Simulation summary

| Crystal | Space group | System | Theory | Result | experiment |
|---|---|---|---|---|---|
| orthorhombic Ag$_{15}$Ti | #47 | - | r2SCAN | calculated density 10.01 g/cc; cohesive energy (E$_{coh}$) 2.96 eV atom⁻¹; electronic density of states at the Fermi level N(E$_F$) 0.339 per eV per atom | - |
| triclinic Ru$_{15}$MgY$_{16}$O$_{48}$ | #2 | - | r2SCAN | calculated density 6.77 g/cc; energy relative to the most stable decomposition products 72 meV atom⁻¹; cohesive energy (E$_{coh}$) 6.22 eV atom⁻¹ | - |
| orthorhombic AlTi$_2$Ge$_3$ | #38 | - | r2SCAN | calculated density 5.92 g/cc; cohesive energy (E$_{coh}$) 4.51 eV atom⁻¹; electronic density of states at the Fermi level N(E$_F$) 0.354 per eV per atom | - |
| half-Heusler NiTbSb | - | - | r2SCAN | calculated density 8.88 g/cc; energy relative to the most stable decomposition products -76 meV atom⁻¹ | - |
| tetragonal CdCu$_2$SiS$_4$ | #121 | - | r2SCAN | calculated density 4.31 g/cc; energy relative to the most stable decomposition products -16 meV atom⁻¹; cohesive energy (E$_{coh}$) 3.80 eV atom⁻¹ | CdCu2SiS4 (orthorhombic, Pmn21): density = 4.27 g/cm³ (X-ray density) |
| orthorhombic Zn$_3$Rb$_2$SiAs$_4$ | #72 | - | r²SCAN+rVV10 | calculated density 4.84 g/cc; energy relative to the most stable decomposition products -26 meV atom⁻¹; cohesive energy (E$_{coh}$) 2.85 eV atom⁻¹ | - |
| monoclinic HfTeSe$_4$ | #10 | - | r²SCAN+D4 | calculated density 6.33 g/cc; energy relative to the most stable decomposition products 29 meV atom⁻¹ | - |
| cubic AlP | - | treated as non-magnetic | r2SCAN | calculated density 2.34 g/cc; cohesive energy (E$_{coh}$) 4.23 eV atom⁻¹ | AlP (cubic, F-43m): density = 2.4 g/cm³ (300 K); AlP (zincblende, F-43m): cohesive energy = 198 kcal/mol |
| Ti5Sb3 | Pnma | - | PBEsol | calculated density 6.80 g/cc; energy relative to the most stable decomposition products -2 meV atom⁻¹; electronic density of states at the Fermi level N(E$_F$) 0.76 per eV per atom | - |
| K2S2 | P-62m | - | r²SCAN+rVV10 | calculated density 1.98 g/cc; energy relative to the most stable decomposition products -30 meV atom⁻¹; cohesive energy (E$_{coh}$) 3.12 eV atom⁻¹ | density = 1.973 g/cm³ |
| orthorhombic SnNi$_2$Y$_2$ | #71 | - | r²SCAN+rVV10 | calculated density 7.01 g/cc; energy relative to the most stable decomposition products 21 meV atom⁻¹; cohesive energy (E$_{coh}$) 4.99 eV atom⁻¹; electronic density of states at the Fermi level N(E$_F$) 0.67 per eV per atom | - |
| tetragonal Co$_4$Fe$_3$Si | #123 | - | r2SCAN | calculated density 7.97 g/cc; energy relative to the most stable decomposition products 15 meV atom⁻¹; cohesive energy (E$_{coh}$) 5.00 eV atom⁻¹; electronic density of states at the Fermi level N(E$_F$) 0.27 per eV per atom | - |
| triclinic BiN$_9$ | #2 | - | r2SCAN | calculated density 3.93 g/cc; energy relative to the most stable decomposition products 601 meV atom⁻¹; cohesive energy (E$_{coh}$) 3.95 eV atom⁻¹ | - |
| triclinic MnAu$_3$Br$_6$O$_{18}$ | #2 | - | r2SCAN | calculated density 5.25 g/cc; energy relative to the most stable decomposition products 403 meV atom⁻¹; cohesive energy (E$_{coh}$) 2.49 eV atom⁻¹ | - |
| monoclinic InNdBaO$_4$ | #14 | - | r2SCAN | calculated density 6.83 g/cc; energy relative to the most stable decomposition products -11 meV atom⁻¹ | - |
| monoclinic Ir$_8$As$_{23}$N | #6 | - | r2SCAN | calculated density 9.01 g/cc; energy relative to the most stable decomposition products 99 meV atom⁻¹; cohesive energy (E$_{coh}$) 4.38 eV atom⁻¹ | - |
| rhombohedral Sb$_2$AsSe | #166 | - | r²SCAN+rVV10 | calculated density 6.58 g/cc; energy relative to the most stable decomposition products 136 meV atom⁻¹; cohesive energy (E$_{coh}$) 2.83 eV atom⁻¹; electronic density of states at the Fermi level N(E$_F$) 0.66 per eV per atom | - |
| Ca4Zr3O10 | Pbca | - | r2SCAN | calculated density 4.36 g/cc; energy relative to the most stable decomposition products 17 meV atom⁻¹; cohesive energy (E$_{coh}$) 6.69 eV atom⁻¹ | - |
| monoclinic Hf$_3$Cu$_2$Tl$_2$Se$_8$ | #12 | - | r²SCAN+rVV10 | calculated density 7.86 g/cc; energy relative to the most stable decomposition products -1 meV atom⁻¹; cohesive energy (E$_{coh}$) 4.75 eV atom⁻¹ | - |
| trigonal GdSiCl | #164 | - | r²SCAN+rVV10 | calculated density 5.29 g/cc; energy relative to the most stable decomposition products 35 meV atom⁻¹; cohesive energy (E$_{coh}$) 5.05 eV atom⁻¹; electronic density of states at the Fermi level N(E$_F$) 0.21 per eV per atom | - |
| rhombohedral Rh$_7$Mn$_6$BiLa$_2$O$_{24}$ | #148 | - | HSE06 | calculated density 7.36 g/cc; energy relative to the most stable decomposition products 53 meV atom⁻¹ | - |
| In3AlAs4 | P-43m | - | r²SCAN+rVV10 | calculated density 5.23 g/cc; energy relative to the most stable decomposition products 8 meV atom⁻¹; cohesive energy (E$_{coh}$) 3.41 eV atom⁻¹ | - |
| wurtzite-stannite ZnCu$_2$SiS$_4$ | - | - | r2SCAN | calculated density 4.04 g/cc; energy relative to the most stable decomposition products -15 meV atom⁻¹; cohesive energy (E$_{coh}$) 3.89 eV atom⁻¹ | density = 3.94 g/cm³ (orthorhombic) |
| rhombohedral Co$_{16}$SiO$_{48}$C$_{15}$ | #155 | - | r²SCAN+U | calculated density 4.21 g/cc; energy relative to the most stable decomposition products 26 meV atom⁻¹ | - |
| BiAsSe3 | Pnma | - | rev-vdW-DF2 | calculated density 6.51 g/cc; energy relative to the most stable decomposition products 39 meV atom⁻¹ | - |
| cubic Pb$_{31}$NaSe$_{32}$ | #221 | - | r²SCAN+rVV10 | calculated density 8.11 g/cc; energy relative to the most stable decomposition products 1 meV atom⁻¹; cohesive energy (E$_{coh}$) 3.55 eV atom⁻¹; electronic density of states at the Fermi level N(E$_F$) 0.14 per eV per atom | - |
| hexagonal Ru$_7$W | #187 | - | r2SCAN | calculated density 13.43 g/cc; energy relative to the most stable decomposition products -5 meV atom⁻¹; cohesive energy (E$_{coh}$) 6.54 eV atom⁻¹; electronic density of states at the Fermi level N(E$_F$) 0.76 per eV per atom | - |
| chalcopyrite CdSiAs$_2$ | - | - | r2SCAN | calculated density 5.04 g/cc; energy relative to the most stable decomposition products -48 meV atom⁻¹; cohesive energy (E$_{coh}$) 3.07 eV atom⁻¹ | density = 5.12 g/cm³ (chalcopyrite, 298 K, X-ray) |
| trigonal Bi$_4$In$_4$AcSr | #164 | - | r²SCAN+rVV10 | calculated density 7.32 g/cc; energy relative to the most stable decomposition products 86 meV atom⁻¹; cohesive energy (E$_{coh}$) 3.07 eV atom⁻¹; electronic density of states at the Fermi level N(E$_F$) 0.41 per eV per atom | - |
| Na2PtSe2 | Cmc21 | - | optB86b-vdW | calculated density 5.89 g/cc; energy relative to the most stable decomposition products -25 meV atom⁻¹ | - |
| Nb2Sb4O11 | P-1 | - | r2SCAN | calculated density 5.56 g/cc; energy relative to the most stable decomposition products 42 meV atom⁻¹; cohesive energy (E$_{coh}$) 5.19 eV atom⁻¹ | - |
| Cs8Sm7ScGe8Se32 | #1 | - | HSEsol | calculated density 5.10 g/cc; energy relative to the most stable decomposition products 6 meV atom⁻¹ | - |